Calculated properties

(120)-oriented In₉Ni₄Y₁₁ surface (space group Cmmm, no. 65) | r2SCAN | workfunction 3.6 eV
YZr2N3 (space group P-3m1), (01-13) surface | r²SCAN+rVV10 | γ_surf 2.0 J/m2
Ba2MgO3 (space group C2/c) | the study of doping limits (r²SCAN, against HSE06's band edges) | E_C − E_F at the n-type doping limit 0.36 eV | VBM-referenced Fermi energy at the hole-doping limit 0.43 eV
Bi3ScO6 (space group R-3), Pd on Bi's site | the study of a defect (r²SCAN, against HSE06's band edges) | ΔE_f of the defect at midgap under optimal growth conditions for its formation 0.92 eV
(321)-oriented Au₃Sm₃Sb₄ surface (space group I4̄3d, no. 220) | r²SCAN+rVV10 (remark: may be polar) | γ_surf 1.2 J/m2
Sr2NiMoO6 (space group I4/m), (101) surface | r2SCAN (remark: with the H2O split) | H₂O adsorption energy (ΔE_ads) at a cationic metal or metalloid center -1.62 eV | H₂O adsorption energy minus NH₃ adsorption energy on a metal/metalloid cation -0.63 eV
FeGa₃ (iron trigallide) (space group P4₂/mnm, no. 136) | HSE06 | calculated minimum vertical gap between the valence and conduction bands 1.54 eV | calculated band gap with SOC 0.96 eV
(111)-oriented TiLa₃O surface (space group Pm3̄m, no. 221) | r²SCAN+rVV10 | γ_surf 1.1 J/m2